r²SCAN+rVV10 gives a 6-atom Sn cluster on Si(100)-(2×1), with one H on each dimer atom (lowest flat-lying form) a shortest Sn-Sn bond length in the cluster of 2.80 Å, a shortest bond length to surface H of 2.60 Å, an overall charge state of the cluster from Bader charge analysis of 0.13 e, a total Hirshfeld spin moment of the cluster of 1.9 Bohr magnetons and an adhesion energy relative to the free cluster frozen in its supported geometry (positive = bound) of 0.67 eV.
r²SCAN+rVV10 predicts that Sn6 on S-deficient monolayer MoS2 (freestanding, one S vacancy per 16 top S sites) (lowest flat-lying form) (remark: the flat form isn't level) has a shortest Sn-Sn bond length in the cluster of 2.96 Å, a shortest bond length to surface S of 2.58 Å, an overall charge state of the cluster from Bader charge analysis of 1.55 e, a total Hirshfeld spin moment of the cluster of 0.0 Bohr magnetons and an adhesion energy relative to the free cluster frozen in its supported geometry (positive = bound) of 5.26 eV.